Simulation summary

[CCSD(T)//ωB97X-D3(BJ)] the gas-phase dissociative ionization e⁻ + ZnMe(NHMe) → Zn(NHMe) + CH3⁺ + 2 e⁻ (remark: not checked against measurements): thermodynamic energy threshold E_thr at 0 K = 13.16 eV
[DFT-PBEsol] Ca/Si co-substituted wurtzite AlN with cation-site fractions of 16.7% Ca and 16.7% Si, (0001) film at +2% biaxial strain, one quasi-random Al32Ca8Si8N48 cell, single domain (remark: the same calculation in r2SCAN+rVV10 missed its lab check): effective piezoelectric coefficient d33,f of a clamped film along the film normal = 6.66 pm/V
[optB88-vdW//r2SCAN+rVV10] bare W(110), reaction Mo(cht)(CO)3 → C10H7MoO3* + H* (by C-H scission; Mo(cht)(CO)3 = tricarbonyl(cycloheptatriene)molybdenum) at a full inhibitor layer of acetylacetone (enol) (bound by Hacac → C5H7O2* + ½ H2; 2.7 per nm²), 1.48 nm² cell (remark: not checked against measurements): apparent activation energy relative to the separated reactants = 2.36 eV, activation barrier from the adsorbed state = 3.12 eV, shift of the transition-state energy by the inhibitor, inhibited less uninhibited surface, each at its best site = 7.08 eV
[transition-state theory on PBEsol with r2SCAN+rVV10's prefactor] single molybdenum adatom on iridium (111) subjected to 3% in-plane biaxial compression (remark: not checked against measurements): hop frequency per pathway in the easiest direction at 25 °C = 49000 s⁻¹, hop frequency per pathway in the easiest direction at 100 °C = 1.9e+06 s⁻¹, hop frequency per pathway in the easiest direction at 250 °C = 1.2e+08 s⁻¹, hop frequency per pathway in the easiest direction at 400 °C = 1.2e+09 s⁻¹